Relaxed structures from a DFT study of N on Si's site near the interface of pseudomorphic Si0.75Ge0.25 on Si(001)

They can include metastable forms and reference structures, such as a clean host or a free molecule. Learned potentials proposed many of the starting structures, and made any amorphous part.

A periodic cell (Ge30NSi209, charge -1), relaxed in r2SCAN:
240
Lattice="12.174 0 0 0 12.174 0 0 0 32.9198" pbc="T T T"
Si 7.883 0.581 0.677
Si 11.539 1.845 0.676
Si 3.011 3.022 0.691
Si 6.643 4.268 0.666
Ge 10.306 5.471 0.689
Si 1.801 6.677 0.695
Si 5.437 7.916 0.695
Ge 9.091 9.125 0.694
Ge 0.6 10.301 0.678
Si 4.234 11.556 0.708
Si 2.386 4.843 2.047
Si 6.079 6.095 2.039
Ge 12.167 0.021 2.077
Si 3.635 1.211 2.073
Ge 7.287 2.433 2.069
Si 10.944 3.63 2.086
Si 9.727 7.303 2.105
Si 1.209 8.474 2.098
Si 4.833 9.73 2.081
Si 8.449 10.965 2.08
Si 0.581 4.271 3.447
Ge 4.228 5.489 3.431
Si 7.889 6.7 3.425
Si 1.843 0.606 3.464
Si 5.451 1.79 3.454
Si 9.143 3.023 3.465
Si 11.559 7.889 3.467
Si 3.019 9.129 3.462
Si 6.65 10.343 3.458
Ge 10.287 11.562 3.487
Ge 8.521 4.873 4.847
Si 3.599 7.314 4.838
Si 7.281 8.508 4.787
Si 10.96 9.707 4.824
Si 2.453 10.971 4.823
Si 6.076 12.172 4.837
Si 9.708 1.24 4.887
Ge 1.196 2.435 4.864
Ge 4.858 3.622 4.872
Si 12.166 6.074 4.851
Si 7.879 0.638 6.222
Si 10.373 5.462 6.249
Si 1.812 6.679 6.225
Ge 5.469 7.879 6.207
Ge 9.124 9.076 6.2
Ge 0.609 10.364 6.223
Si 4.252 11.611 6.202
Si 11.524 1.824 6.269
Si 3.021 3.047 6.282
Si 6.698 4.25 6.261
Si 12.171 0.028 7.644
Si 3.653 1.225 7.622
Si 7.302 2.439 7.623
Si 10.956 3.65 7.641
Si 2.428 4.877 7.627
Si 6.08 6.052 7.63
Si 9.721 7.249 7.62
Si 1.207 8.498 7.587
Ge 4.88 9.784 7.604
Ge 8.536 10.975 7.615
Si 1.833 0.63 8.996
Si 5.477 1.855 8.986
Si 9.126 3.032 9.002
Si 0.615 4.265 9.008
Si 4.263 5.445 8.996
Si 7.906 6.652 8.982
Ge 11.556 7.915 9.008
Ge 3.006 9.144 9.007
Si 6.711 10.356 9.007
Si 10.375 11.576 9.028
Ge 6.124 0.03 10.386
Si 9.739 1.216 10.377
Si 1.262 2.454 10.37
Si 4.875 3.647 10.392
Si 8.495 4.848 10.364
Si 0.034 6.077 10.392
Ge 3.668 7.271 10.418
Ge 7.325 8.509 10.388
Si 10.962 9.765 10.418
Si 2.386 10.989 10.384
Ge 10.333 5.511 11.747
Si 7.961 0.634 11.8
Ge 11.6 1.801 11.757
Si 3.058 3.055 11.774
Si 6.7 4.261 11.765
Si 1.82 6.675 11.804
Si 5.51 7.879 11.806
Si 9.15 9.168 11.793
Si 0.617 10.347 11.781
Ge 4.231 11.583 11.776
Si 7.34 2.462 13.144
Si 1.257 8.53 13.137
Si 3.634 1.246 13.17
Ge 10.974 3.664 13.193
Si 2.464 4.867 13.164
Si 6.114 6.069 13.172
Si 9.719 7.344 13.152
Ge 4.899 9.72 13.198
Si 8.552 10.984 13.172
Si 0.028 12.143 13.179
Si 1.847 0.583 14.538
Si 0.666 4.261 14.543
Si 4.283 5.482 14.542
Si 7.932 6.709 14.54
Ge 11.575 7.954 14.526
Si 10.377 11.575 14.546
Ge 5.504 1.837 14.553
Si 9.113 3.079 14.558
Si 3.039 9.111 14.566
Si 6.755 10.368 14.566
Ge 1.252 2.425 15.947
Si 4.894 3.691 15.946
Si 8.54 4.899 15.925
Ge 0.045 6.081 15.945
Si 3.683 7.3 15.922
Si 7.348 8.533 15.915
Si 10.976 9.783 15.942
Si 2.461 10.951 15.918
Ge 9.755 1.245 15.952
Si 6.133 12.162 15.953
Si 3.095 3.067 17.329
Si 6.726 4.285 17.297
Si 10.356 5.475 17.314
Si 1.888 6.713 17.327
Si 5.519 7.924 17.27
Si 9.163 9.139 17.298
Si 0.638 10.37 17.298
Si 4.289 11.57 17.281
Si 7.933 0.594 17.355
Si 11.591 1.858 17.373
Si 4.922 9.751 18.632
Si 0.034 0.006 18.691
Si 3.694 1.222 18.661
Si 7.336 2.458 18.668
Si 10.997 3.704 18.728
Si 2.464 4.885 18.696
Si 6.117 6.11 18.658
Si 9.773 7.313 18.658
Si 1.259 8.546 18.665
Si 8.594 10.941 18.712
Si 1.863 0.633 20.03
Si 5.508 1.851 20.026
Si 9.162 3.045 20.046
Si 4.292 5.508 20.031
Si 7.95 6.702 20.018
Si 11.598 7.918 20.02
Si 3.106 9.164 19.996
Si 6.735 10.348 20.025
Si 0.652 4.346 20.116
Si 10.442 11.518 20.107
Si 6.133 0.022 21.367
Si 9.781 1.203 21.394
Si 1.237 2.454 21.397
Si 4.882 3.679 21.388
Si 8.557 4.881 21.395
Si 3.689 7.351 21.376
Si 7.368 8.527 21.383
Si 2.489 10.971 21.371
Si 0.068 6.215 21.504
Si 11.099 9.671 21.499
Si 7.947 0.601 22.742
Si 6.712 4.277 22.742
Si 5.523 7.943 22.717
Si 4.298 11.625 22.713
Si 11.619 1.733 22.757
Si 3.021 3.164 22.752
Si 10.377 5.485 22.771
Si 9.191 9.085 22.767
Si 1.878 7.081 22.862
Si 0.885 10.087 22.855
N 1.814 8.729 23.641
Si 3.633 1.28 24.079
Si 7.31 2.432 24.089
Si 10.98 3.604 24.093
Si 2.371 5.048 24.098
Si 6.063 6.099 24.093
Si 4.87 9.769 24.056
Si 8.543 10.932 24.091
Si 0.067 12.007 24.096
Si 9.753 7.278 24.178
Si 2.867 9.082 25.09
Si 1.817 0.62 25.443
Si 5.469 1.83 25.44
Si 9.133 3.029 25.45
Si 4.234 5.481 25.443
Si 11.606 7.917 25.427
Si 6.691 10.341 25.436
Si 0.586 4.302 25.464
Si 7.884 6.68 25.453
Si 10.367 11.514 25.464
Si 3.514 7.352 26.662
Si 2.354 10.857 26.66
Si 9.728 1.188 26.795
Si 1.19 2.448 26.793
Si 4.841 3.648 26.798
Si 8.493 4.851 26.81
Si 12.076 6.109 26.809
Si 7.264 8.51 26.801
Si 10.897 9.654 26.803
Si 6.057 12.159 26.788
Si 1.769 6.687 28.116
Si 5.369 7.928 28.071
Si 0.56 10.322 28.114
Si 4.189 11.493 28.074
Si 7.882 0.593 28.154
Si 11.542 1.822 28.161
Si 3.015 3.033 28.154
Si 6.659 4.247 28.16
Si 10.304 5.449 28.184
Si 9.076 9.126 28.178
Si 3.605 1.167 29.469
Si 7.265 2.415 29.518
Si 10.912 3.63 29.543
Si 2.401 4.874 29.495
Si 6.007 6.099 29.465
Si 9.687 7.289 29.519
Si 1.187 8.513 29.494
Si 4.825 9.723 29.488
Si 8.473 10.95 29.533
Si 12.154 12.151 29.494
Si 7.839 6.695 30.849
Si 1.795 0.59 30.866
Si 5.427 1.789 30.859
Si 9.085 3.016 30.892
Si 0.585 4.257 30.871
Si 4.217 5.471 30.87
Si 11.531 7.899 30.855
Si 3.013 9.113 30.864
Si 6.639 10.342 30.873
Si 10.322 11.562 30.864
Si 1.195 2.426 32.23
Si 4.821 3.632 32.224
Si 8.448 4.862 32.211
Si 12.164 6.091 32.227
Si 3.619 7.295 32.247
Si 7.235 8.508 32.225
Si 10.926 9.726 32.204
Si 2.443 10.948 32.224
Si 6.045 12.158 32.248
Si 9.712 1.198 32.252

A periodic cell (Ge30NSi209, charge -1), relaxed in r2SCAN:
240
Lattice="12.174 0 0 0 12.174 0 0 0 32.9198" pbc="T T T"
Si 7.95 0.618 0.664
Si 11.588 1.865 0.673
Si 3.06 3.041 0.694
Si 6.71 4.305 0.678
Ge 10.377 5.485 0.707
Si 1.856 6.693 0.697
Si 5.498 7.935 0.688
Ge 9.153 9.145 0.702
Ge 0.656 10.317 0.676
Si 4.304 11.57 0.69
Si 6.129 6.122 2.047
Ge 0.032 0.033 2.072
Si 3.682 1.219 2.062
Ge 7.331 2.454 2.069
Si 10.99 3.638 2.097
Si 2.425 4.855 2.052
Si 9.773 7.318 2.112
Si 1.25 8.487 2.098
Si 4.88 9.745 2.073
Si 8.498 10.992 2.071
Si 5.487 1.804 3.449
Ge 4.267 5.504 3.429
Si 7.931 6.721 3.434
Si 6.692 10.364 3.449
Si 1.883 0.614 3.454
Si 9.179 3.037 3.47
Si 0.621 4.279 3.456
Si 11.6 7.902 3.472
Si 3.06 9.142 3.457
Ge 10.327 11.576 3.489
Si 6.099 0.009 4.833
Si 3.623 7.323 4.836
Si 7.309 8.526 4.787
Si 10.985 9.716 4.826
Si 2.477 10.978 4.819
Si 9.731 1.248 4.89
Ge 1.223 2.435 4.864
Ge 4.88 3.63 4.87
Ge 8.542 4.883 4.85
Si 0.015 6.08 4.854
Si 7.895 0.643 6.223
Si 1.832 6.686 6.225
Ge 5.49 7.889 6.202
Ge 9.145 9.086 6.204
Ge 0.629 10.371 6.223
Si 4.269 11.618 6.199
Si 11.544 1.828 6.269
Si 3.04 3.051 6.281
Si 6.715 4.256 6.261
Si 10.39 5.468 6.252
Si -0.001 0.028 7.646
Si 3.657 1.225 7.622
Si 7.304 2.44 7.623
Si 10.959 3.651 7.641
Si 2.431 4.877 7.626
Si 6.082 6.054 7.626
Si 9.724 7.251 7.622
Si 1.21 8.499 7.587
Ge 4.882 9.786 7.601
Ge 8.538 10.977 7.619
Si 1.831 0.631 8.996
Si 5.475 1.853 8.986
Si 9.124 3.03 9.003
Si 0.612 4.266 9.007
Si 4.261 5.445 8.993
Si 7.903 6.648 8.982
Ge 11.555 7.915 9.009
Ge 3.005 9.144 9.006
Si 6.707 10.353 9.008
Si 10.373 11.576 9.03
Ge 6.107 0.023 10.385
Si 9.722 1.21 10.379
Si 1.242 2.451 10.37
Si 4.858 3.642 10.39
Si 8.479 4.841 10.365
Si 0.017 6.072 10.395
Ge 3.649 7.265 10.415
Ge 7.303 8.498 10.388
Si 10.943 9.759 10.42
Si 2.369 10.984 10.382
Ge 10.31 5.504 11.75
Si 7.938 0.623 11.799
Ge 11.576 1.798 11.761
Si 3.034 3.051 11.771
Si 6.677 4.251 11.766
Si 1.798 6.669 11.805
Si 5.484 7.865 11.808
Si 9.124 9.155 11.791
Si 0.596 10.341 11.78
Ge 4.209 11.576 11.774
Si 7.302 2.445 13.143
Si 1.22 8.519 13.137
Si 3.595 1.236 13.164
Ge 10.933 3.654 13.2
Si 2.428 4.856 13.166
Si 6.071 6.049 13.177
Si 9.679 7.33 13.156
Ge 4.858 9.705 13.193
Si 8.509 10.964 13.168
Si 12.166 12.133 13.177
Si 1.808 0.57 14.537
Ge 5.456 1.824 14.547
Si 0.627 4.25 14.544
Si 7.881 6.693 14.543
Ge 11.534 7.94 14.526
Si 10.333 11.552 14.533
Si 9.064 3.065 14.564
Si 4.239 5.459 14.555
Si 2.998 9.097 14.567
Si 6.704 10.351 14.563
Ge 9.696 1.211 15.935
Ge 1.208 2.41 15.947
Si 8.464 4.879 15.937
Ge 12.163 6.063 15.946
Si 3.627 7.282 15.925
Si 7.278 8.514 15.915
Si 10.921 9.765 15.939
Si 2.405 10.933 15.918
Si 6.057 12.142 15.941
Si 4.836 3.658 15.963
Si 7.851 0.585 17.322
Si 11.537 1.814 17.343
Si 6.645 4.277 17.329
Si 10.289 5.451 17.303
Si 1.832 6.689 17.329
Si 5.45 7.909 17.286
Si 9.094 9.124 17.283
Si 0.582 10.346 17.297
Si 4.221 11.547 17.292
Si 3.042 3.022 17.358
Si 9.685 7.291 18.637
Si 3.612 1.163 18.711
Si 7.259 2.425 18.668
Si 10.916 3.644 18.678
Si 2.41 4.861 18.697
Si 6.009 6.104 18.702
Si 1.186 8.517 18.666
Si 4.834 9.729 18.653
Si 8.486 10.935 18.669
Si 12.155 12.155 18.689
Si 5.44 1.822 20.044
Si 9.094 3.015 20.028
Si 0.576 4.243 20.035
Si 7.867 6.696 20.023
Si 11.508 7.884 19.99
Si 3.016 9.131 20.027
Si 6.653 10.342 20.021
Si 10.323 11.535 20.027
Si 1.787 0.53 20.111
Si 4.172 5.526 20.113
Si 9.726 1.187 21.386
Si 1.198 2.418 21.397
Si 4.826 3.665 21.395
Si 8.474 4.848 21.365
Si 12.125 6.08 21.372
Si 7.236 8.516 21.383
Si 10.921 9.693 21.375
Si 6.051 12.165 21.395
Si 3.51 7.373 21.502
Si 2.371 10.836 21.506
Si 7.898 0.588 22.742
Si 11.586 1.709 22.75
Si 6.662 4.265 22.742
Si 10.312 5.422 22.709
Si 9.084 9.1 22.714
Si 2.988 3.14 22.759
Si 5.417 7.958 22.769
Si 4.234 11.564 22.774
Si 1.55 6.962 22.858
Si 0.558 9.967 22.862
N 0.622 8.319 23.645
Si 3.627 1.27 24.094
Si 7.301 2.433 24.089
Si 10.974 3.592 24.078
Si 2.366 5.04 24.097
Si 6.066 6.11 24.089
Si 9.738 7.275 24.055
Si 8.547 10.943 24.094
Si 0.062 11.999 24.098
Si 4.858 9.768 24.178
Si 11.74 7.964 25.091
Si 5.475 1.839 25.449
Si 9.139 3.037 25.44
Si 0.616 4.255 25.443
Si 7.918 6.7 25.435
Si 3.001 9.133 25.422
Si 10.375 11.564 25.446
Si 1.847 0.574 25.463
Si 4.242 5.531 25.461
Si 6.726 10.361 25.454
Si 0.078 6.191 26.663
Si 11.095 9.693 26.666
Si 6.111 0.015 26.809
Si 9.768 1.222 26.803
Si 1.243 2.429 26.793
Si 4.879 3.683 26.789
Si 8.546 4.881 26.788
Si 3.709 7.393 26.797
Si 7.348 8.531 26.801
Si 2.53 10.939 26.806
Si 10.414 5.548 28.072
Si 1.877 6.727 28.114
Si 9.24 9.115 28.078
Si 0.669 10.362 28.117
Si 7.942 0.62 28.159
Si 11.595 1.843 28.158
Si 3.069 3.053 28.158
Si 6.718 4.273 28.155
Si 5.531 7.917 28.17
Si 4.299 11.593 28.186
Si 0.04 0.001 29.495
Si 3.694 1.245 29.538
Si 7.33 2.448 29.518
Si 11.001 3.708 29.474
Si 2.46 4.899 29.493
Si 6.124 6.093 29.528
Si 9.78 7.314 29.491
Si 1.254 8.537 29.494
Si 4.918 9.748 29.515
Si 8.592 10.945 29.47
Si 9.17 3.078 30.85
Si 1.858 0.618 30.873
Si 5.512 1.85 30.901
Si 0.647 4.285 30.863
Si 4.284 5.492 30.877
Si 7.952 6.705 30.868
Si 11.603 7.921 30.853
Si 3.085 9.134 30.866
Si 6.754 10.351 30.854
Si 10.389 11.582 30.858
Si 6.132 0.001 32.231
Si 9.776 1.241 32.22
Si 1.242 2.45 32.23
Si 8.534 4.88 32.227
Si 0.047 6.11 32.229
Si 3.676 7.314 32.249
Si 7.314 8.523 32.225
Si 10.983 9.744 32.202
Si 2.501 10.967 32.222
Si 4.885 3.674 32.256

A periodic cell (Ge30NSi209, net moment 1 μB), relaxed in r2SCAN:
240
Lattice="12.174 0 0 0 12.174 0 0 0 32.9198" pbc="T T T"
Si 7.89 0.586 0.677
Si 11.545 1.848 0.68
Si 3.017 3.024 0.696
Si 6.649 4.27 0.67
Ge 10.31 5.472 0.694
Si 1.806 6.679 0.7
Si 5.443 7.918 0.699
Ge 9.095 9.128 0.699
Ge 0.606 10.304 0.684
Si 4.243 11.557 0.71
Si 6.084 6.096 2.042
Ge 12.172 0.023 2.081
Si 3.642 1.212 2.074
Ge 7.293 2.436 2.072
Si 10.948 3.631 2.09
Si 2.391 4.845 2.051
Si 9.731 7.305 2.108
Si 1.213 8.476 2.102
Si 4.838 9.732 2.083
Si 8.454 10.97 2.081
Si 0.586 4.272 3.45
Ge 4.233 5.491 3.434
Si 7.893 6.702 3.428
Si 1.849 0.608 3.465
Si 5.455 1.793 3.456
Si 9.148 3.025 3.467
Si 11.563 7.891 3.469
Si 3.024 9.131 3.464
Si 6.655 10.346 3.458
Ge 10.292 11.564 3.49
Si 6.08 0 4.838
Ge 8.524 4.875 4.849
Si 3.603 7.316 4.84
Si 7.285 8.51 4.788
Si 10.964 9.708 4.826
Si 2.457 10.972 4.824
Si 9.712 1.242 4.888
Ge 1.2 2.436 4.865
Ge 4.862 3.624 4.874
Si 12.17 6.076 4.852
Si 7.882 0.639 6.223
Si 1.815 6.681 6.225
Ge 5.473 7.881 6.207
Ge 9.128 9.078 6.201
Ge 0.612 10.365 6.223
Si 4.255 11.613 6.203
Si 11.528 1.825 6.269
Si 3.024 3.048 6.282
Si 6.702 4.252 6.262
Si 10.376 5.463 6.25
Si -0.001 0.029 7.644
Si 3.656 1.226 7.622
Si 7.304 2.44 7.623
Si 10.959 3.651 7.641
Si 2.43 4.878 7.626
Si 6.082 6.054 7.629
Si 9.723 7.25 7.62
Si 1.209 8.499 7.586
Ge 4.883 9.785 7.603
Ge 8.539 10.976 7.615
Si 1.836 0.631 8.995
Si 5.479 1.855 8.986
Si 9.129 3.033 9.001
Si 0.618 4.266 9.006
Si 4.265 5.446 8.994
Si 7.909 6.652 8.981
Ge 11.558 7.916 9.007
Ge 3.009 9.144 9.006
Si 6.713 10.357 9.007
Si 10.378 11.577 9.027
Ge 6.126 0.03 10.385
Si 9.741 1.216 10.375
Si 1.263 2.455 10.369
Si 4.877 3.648 10.39
Si 8.497 4.848 10.362
Si 0.036 6.078 10.391
Ge 3.67 7.272 10.416
Ge 7.326 8.509 10.386
Si 10.963 9.766 10.416
Si 2.388 10.99 10.382
Ge 10.334 5.511 11.744
Si 7.962 0.634 11.797
Ge 11.601 1.802 11.755
Si 3.06 3.055 11.771
Si 6.701 4.261 11.763
Si 1.821 6.675 11.801
Si 5.511 7.878 11.804
Si 9.152 9.168 11.79
Si 0.619 10.347 11.778
Ge 4.233 11.583 11.773
Si 7.34 2.461 13.141
Si 9.719 7.343 13.149
Si 1.257 8.53 13.133
Si 3.635 1.245 13.166
Ge 10.973 3.664 13.189
Si 2.465 4.867 13.161
Si 6.113 6.068 13.17
Ge 4.9 9.72 13.193
Si 8.553 10.984 13.169
Si 0.029 12.143 13.175
Si 1.847 0.582 14.534
Ge 5.504 1.835 14.549
Si 0.666 4.261 14.537
Si 4.282 5.479 14.54
Si 7.93 6.709 14.537
Ge 11.575 7.954 14.521
Si 10.378 11.574 14.541
Si 9.112 3.079 14.556
Si 3.04 9.111 14.561
Si 6.754 10.367 14.562
Ge 9.754 1.244 15.946
Ge 1.251 2.425 15.941
Si 4.891 3.687 15.943
Si 8.536 4.898 15.923
Ge 0.043 6.081 15.939
Si 3.681 7.299 15.917
Si 7.345 8.533 15.911
Si 10.975 9.782 15.936
Si 2.46 10.95 15.912
Si 6.131 12.16 15.948
Si 7.932 0.593 17.346
Si 3.093 3.061 17.326
Si 6.72 4.285 17.295
Si 10.354 5.473 17.307
Si 1.886 6.711 17.32
Si 5.515 7.924 17.266
Si 9.161 9.139 17.291
Si 0.637 10.37 17.291
Si 4.286 11.569 17.276
Si 11.591 1.858 17.365
Si 9.768 7.312 18.648
Si 4.916 9.75 18.628
Si 0.033 0.005 18.682
Si 3.688 1.214 18.662
Si 7.332 2.454 18.66
Si 10.994 3.702 18.719
Si 2.462 4.884 18.688
Si 6.107 6.111 18.658
Si 1.256 8.544 18.657
Si 8.59 10.94 18.703
Si 1.855 0.622 20.033
Si 5.505 1.848 20.02
Si 9.159 3.04 20.034
Si 4.281 5.508 20.034
Si 7.945 6.701 20.008
Si 11.594 7.916 20.008
Si 3.099 9.162 19.993
Si 6.73 10.351 20.015
Si 0.653 4.339 20.103
Si 10.438 11.522 20.095
Si 6.127 0.02 21.361
Si 9.777 1.201 21.386
Si 1.238 2.452 21.39
Si 4.883 3.677 21.381
Si 8.549 4.875 21.378
Si 3.676 7.354 21.382
Si 7.354 8.527 21.367
Si 2.48 10.958 21.381
Si 0.066 6.21 21.486
Si 11.092 9.672 21.481
Si 7.941 0.603 22.734
Si 11.617 1.734 22.744
Si 3.025 3.157 22.742
Si 6.712 4.274 22.736
Si 10.381 5.46 22.744
Si 5.519 7.943 22.714
Si 9.175 9.109 22.742
Si 4.292 11.624 22.712
Si 1.858 7.071 22.872
Si 0.86 10.079 22.867
N 1.67 8.68 23.75
Si 3.634 1.28 24.077
Si 7.308 2.432 24.085
Si 10.977 3.596 24.088
Si 2.384 5.038 24.094
Si 6.064 6.097 24.085
Si 9.707 7.263 24.104
Si 4.854 9.764 24.052
Si 8.523 10.935 24.087
Si 0.063 12.018 24.094
Si 2.85 9.075 25.106
Si 1.819 0.62 25.441
Si 5.47 1.83 25.438
Si 9.131 3.031 25.446
Si 0.599 4.278 25.445
Si 4.243 5.477 25.445
Si 6.674 10.341 25.437
Si 10.351 11.54 25.445
Si 7.878 6.679 25.459
Si 11.412 7.856 25.559
Si 3.529 7.346 26.668
Si 2.363 10.867 26.667
Si 9.728 1.199 26.799
Si 1.2 2.442 26.797
Si 4.848 3.646 26.798
Si 8.496 4.85 26.807
Si 12.126 6.056 26.838
Si 7.265 8.516 26.798
Si 10.902 9.729 26.834
Si 6.058 12.162 26.789
Si 1.798 6.695 28.139
Si 5.379 7.929 28.079
Si 0.587 10.334 28.136
Si 4.198 11.498 28.081
Si 7.884 0.596 28.154
Si 11.547 1.826 28.161
Si 3.025 3.033 28.157
Si 6.664 4.249 28.162
Si 10.3 5.454 28.189
Si 9.072 9.123 28.184
Si 3.611 1.17 29.474
Si 7.271 2.418 29.52
Si 10.923 3.632 29.544
Si 2.413 4.869 29.506
Si 6.014 6.099 29.47
Si 9.695 7.293 29.526
Si 1.192 8.515 29.509
Si 4.831 9.725 29.492
Si 8.481 10.957 29.535
Si 12.161 12.163 29.504
Si 1.804 0.595 30.874
Si 5.434 1.792 30.862
Si 9.09 3.023 30.891
Si 0.592 4.26 30.876
Si 4.227 5.473 30.878
Si 7.843 6.697 30.853
Si 11.536 7.902 30.866
Si 3.023 9.116 30.873
Si 6.647 10.341 30.874
Si 10.329 11.565 30.869
Si 1.201 2.43 32.236
Si 4.828 3.632 32.23
Si 8.453 4.864 32.214
Si 12.168 6.092 32.234
Si 7.242 8.51 32.229
Si 10.93 9.73 32.211
Si 2.448 10.951 32.229
Si 6.054 12.16 32.248
Si 9.72 1.204 32.253
Si 3.624 7.296 32.253
